[ωB97M-V/SMD//B3LYP-D4 with no outer waters] reaction [Ir(H2O)6]³⁺ + C3H3N2⁻ ⇌ [Ir(C3H4N2)(OH)(H2O)4]²⁺ + H2O in aqueous solution, ligand, in any protonation state: pyrazole (remark: this method missed its lab check; the method's mean absolute error on like measurements is 9.3 log units): log10 of the binding constant at 25 °C = 33.8, standard Gibbs energy of reaction at 25 °C = -192.8 kJ/mol
[r²SCAN-D4/SMD//B3LYP-D4 with no outer waters] aqueous-phase ligand exchange [Sn(H3SiO4)(H2O)4]⁺ + H3SiO4⁻ → [Sn(H3SiO4)2(H2O)2] + 2 H2O, ligand, in any protonation state: silicate (remark: the same calculation in ωB97M-V/SMD missed its lab check; the method's mean absolute error on like measurements is 10.1 log units): log10 of the binding constant at 25 °C = 16.0
[ωB97M-V/C-PCM//B3LYP-D4 with no outer waters] the aqueous equilibrium [Ce(H2O)8]³⁺ + C5HF6O2⁻ ⇌ [Ce(C5HF6O2)(H2O)6]²⁺ + 2 H2O, ligand, in any protonation state: hexafluoroacetylacetonate (remark: the same calculation in ωB97M-V/SMD missed its lab check): log10 of the binding constant at 25 °C = 10.2
[r²SCAN-D4/SMD//B3LYP-D4 with no outer waters] complexation equilibrium [Cu(H2O)6]²⁺ + C5H8NO2⁻ ⇌ [Cu(C5H8NO2)(H2O)4]⁺ + 2 H2O in water, ligand, in any protonation state: L-prolinate (remark: the same calculation in ωB97M-V/SMD missed its lab check; the method's mean absolute error on like measurements is 10.1 log units): log10 of the binding constant at 25 °C = 20.7
[ωB97M-V/SMD//B3LYP-D4 with no outer waters] complexation equilibrium [Zn(H2O)6]²⁺ + C7H3NO4²⁻ ⇌ [Zn(C7H3NO4)(H2O)4] + 2 H2O in water, ligand, in any protonation state: dipicolinate (remark: this method missed its lab check; the method's mean absolute error on like measurements is 9.3 log units): log10 of the binding constant at 25 °C = 15.0, standard Gibbs energy of reaction at 25 °C = -85.8 kJ/mol
[r²SCAN-D4/SMD//B3LYP-D4 with no outer waters] reaction [Co(C2H8N2)(H2O)4]³⁺ + C2H8N2 ⇌ [Co(C2H8N2)2(H2O)2]³⁺ + 2 H2O in aqueous solution, ligand, in any protonation state: ethylenediamine (remark: the same calculation in ωB97M-V/SMD missed its lab check; the method's mean absolute error on like measurements is 10.1 log units): log10 of the binding constant at 25 °C = 24.8
[r²SCAN-D4/SMD//B3LYP-D4 with 12 explicit outer waters] aqueous equilibrium [Pt(H2O)4]²⁺ + C10H12N2O8⁴⁻ ⇌ [Pt(C10H12N2O8)]²⁻ + 4 H2O, ligand, in any protonation state: ethylenediaminetetraacetate (remark: the same calculation in ωB97M-V/SMD missed its lab check; the method's mean absolute error on like measurements is 2.9 log units): log10 of the binding constant at 25 °C = 38.2
[PBE0-D3(BJ)/SMD//B3LYP-D4 with 12 explicit outer waters] reaction [Rh(H2O)6]³⁺ + NO3⁻ ⇌ [Rh(NO3)(H2O)5]²⁺ + H2O in aqueous solution, ligand, in any protonation state: nitrate (remark: the same calculation in ωB97M-V/SMD missed its lab check; the method's mean absolute error on like measurements is 3.3 log units): log10 of the binding constant at 25 °C = 1.9
[ωB97M-V/SMD//B3LYP-D4 with 12 explicit outer waters plus a DLPNO-CCSD(T) correction found without them] aqueous-phase ligand exchange [Sn(H2PO4)(H2O)4]⁺ + H2PO4⁻ → [Sn(H2PO4)2(H2O)] + 3 H2O, ligand, in any protonation state: phosphate (remark: the same calculation in ωB97M-V/SMD missed its lab check; the method's mean absolute error on like measurements is 2.3 log units): log10 of the binding constant at 25 °C = 1.7
[ωB97M-V/C-PCM//B3LYP-D4 with no outer waters] ligand-exchange equilibrium [Pd(C2H8N2)(H2O)2]²⁺ + C2H8N2 ⇌ [Pd(C2H8N2)2]²⁺ + 2 H2O in water, ligand, in any protonation state: ethylenediamine (remark: the same calculation in ωB97M-V/SMD missed its lab check): log10 of the binding constant at 25 °C = 28.0
[PBE0-D3(BJ)/SMD//B3LYP-D4 with 12 explicit outer waters] conversion of aqueous [Ba(H2O)9]²⁺ to [Ba(NO3)(H2O)8]⁺ by uptake of NO3⁻ and loss of H2O, ligand, in any protonation state: nitrate (remark: the same calculation in ωB97M-V/SMD missed its lab check; the method's mean absolute error on like measurements is 3.3 log units): log10 of the binding constant at 25 °C = 4.5
[PBE0-D3(BJ)/SMD//B3LYP-D4 with 12 explicit outer waters] complex-formation equilibrium Y(C2O4)(H2O)7⁺ + C2O4²⁻ = Y(C2O4)2(H2O)4⁻ + 3 H2O in aqueous medium, ligand, in any protonation state: oxalate (remark: the same calculation in ωB97M-V/SMD missed its lab check; the method's mean absolute error on like measurements is 3.3 log units): log10 of the binding constant at 25 °C = 9.2
[PBE0-D3(BJ)/SMD//B3LYP-D4 with 12 explicit outer waters] complexation equilibrium [Cu(H2O)6]²⁺ + C5H10NO2S⁻ ⇌ [Cu(C5H10NO2S)(H2O)3]⁺ + 3 H2O in water, ligand, in any protonation state: L-methioninate (remark: the same calculation in ωB97M-V/SMD missed its lab check; the method's mean absolute error on like measurements is 3.3 log units): log10 of the binding constant at 25 °C = 14.0
[ωB97M-V/SMD//B3LYP-D4 with 12 explicit outer waters plus a DLPNO-CCSD(T) correction found without them] the aqueous equilibrium [InI(H2O)5]²⁺ + I⁻ ⇌ [InI2(H2O)4]⁺ + H2O (remark: the same calculation in ωB97M-V/SMD missed its lab check; the method's mean absolute error on like measurements is 2.3 log units): log10 of the binding constant at 25 °C = 0.3
[PBE0-D3(BJ)/SMD//B3LYP-D4 with 12 explicit outer waters] reaction [Ti(H2O)6]³⁺ + C2H4NO2⁻ ⇌ [Ti(C2H5NO2)(OH)(H2O)4]²⁺ + H2O in aqueous solution, ligand, in any protonation state: glycinate (remark: the same calculation in ωB97M-V/SMD missed its lab check; the method's mean absolute error on like measurements is 3.3 log units): log10 of the binding constant at 25 °C = 9.0
[DLPNO-CCSD(T)/CBS//B3LYP-D4 plus ωB97M-V/SMD solvation with no outer waters] the aqueous equilibrium [Pd(C2H3O2)(H2O)3]⁺ + C2H3O2⁻ ⇌ [Pd(C2H3O2)2(H2O)2] + H2O, ligand, in any protonation state: acetate (remark: the same calculation in ωB97M-V/SMD missed its lab check; the method's mean absolute error on like measurements is 9.5 log units): log10 of the binding constant at 25 °C = 10.9
[LC-ωPBE-D3(BJ)/SMD//B3LYP-D4 with no outer waters] reaction [Rh(H2O)6]³⁺ + C2H2N3⁻ ⇌ [Rh(C2H3N3)(OH)(H2O)4]²⁺ + H2O in aqueous solution, ligand, in any protonation state: 1,2,4-triazole (remark: the same calculation in ωB97M-V/SMD missed its lab check; the method's mean absolute error on like measurements is 10.4 log units): log10 of the binding constant at 25 °C = 30.2
[PBE0-D3(BJ)/SMD//B3LYP-D4 with 12 explicit outer waters] conversion of aqueous [Co(H2O)6]²⁺ to [Co(C7H5O2)(H2O)5]⁺ by uptake of C7H5O2⁻ and loss of H2O, ligand, in any protonation state: benzoate (remark: the same calculation in ωB97M-V/SMD missed its lab check; the method's mean absolute error on like measurements is 3.3 log units): log10 of the binding constant at 25 °C = 5.3
[PBE0-D3(BJ)/SMD//B3LYP-D4 with no outer waters] aqueous equilibrium [Cu(CN)(H2O)3] + CN⁻ ⇌ [Cu(CN)2(H2O)]⁻ + 2 H2O, ligand, in any protonation state: cyanide (remark: the same calculation in ωB97M-V/SMD missed its lab check; the method's mean absolute error on like measurements is 10.0 log units): log10 of the binding constant at 25 °C = 17.5
[DLPNO-CCSD(T)/CBS//B3LYP-D4 plus ωB97M-V/SMD solvation with no outer waters] the aqueous equilibrium [Au(C3H4N2)(H2O)]⁺ + C3H4N2 ⇌ [Au(C3H4N2)2]⁺ + H2O, ligand, in any protonation state: pyrazole (remark: the same calculation in ωB97M-V/SMD missed its lab check; the method's mean absolute error on like measurements is 9.5 log units): log10 of the binding constant at 25 °C = 9.9
[r²SCAN-D4/SMD//B3LYP-D4 with 12 explicit outer waters] displacement of 2 H2O from [Sr(H2O)9]²⁺ by Br⁻ to yield [SrBr(H2O)7]⁺ in water (remark: the same calculation in ωB97M-V/SMD missed its lab check; the method's mean absolute error on like measurements is 2.9 log units): log10 of the binding constant at 25 °C = -1.3
[ωB97M-V/SMD//B3LYP-D4 with 12 explicit outer waters] aqueous equilibrium [Cd(SO4)(H2O)5] + SO4²⁻ ⇌ [Cd(SO4)2(H2O)4]²⁻ + H2O, ligand, in any protonation state: sulfate (remark: this method missed its lab check; the method's mean absolute error on like measurements is 2.5 log units): log10 of the binding constant at 25 °C = -1.6, standard Gibbs energy of reaction at 25 °C = 8.9 kJ/mol
[PBE0-D3(BJ)/SMD//B3LYP-D4 with 12 explicit outer waters] binding of C3H2O4²⁻ to [La(C3H2O4)(H2O)8]⁺ in water to give [La(C3H2O4)2(H2O)7]⁻ and H2O, ligand, in any protonation state: malonate (remark: the same calculation in ωB97M-V/SMD missed its lab check; the method's mean absolute error on like measurements is 3.3 log units): log10 of the binding constant at 25 °C = 0.2
[LC-ωPBE-D3(BJ)/SMD//B3LYP-D4 with no outer waters] formation of [RuI2(H2O)4]⁺ from [RuI(H2O)5]²⁺ and I⁻ in water with loss of H2O (remark: the same calculation in ωB97M-V/SMD missed its lab check; the method's mean absolute error on like measurements is 10.4 log units): log10 of the binding constant at 25 °C = 9.4